Task: estimate the r2SCAN result for an O atom (bonded to 2 In and 2 Zn; 2.70 Å from the defect) at an O vacancy holding one H (charge +1; as H on metal; the missing O was bonded to 1 In and 3 Zn; nearest metals Zn at 1.9 Å, In at 1.9 Å, Zn at 2.0 Å, Zn at 3.1 Å and Zn at 3.2 Å) in low-density a-InGaZnO$_{4}$ (ρ = 4.75 g/cm³) (remark: such values missed their lab check; a learned potential made the glass).
Answer: ¹⁷O quadrupolar coupling constant C_Q -2.59 MHz and asymmetry parameter η of the electric field gradient tensor 0.86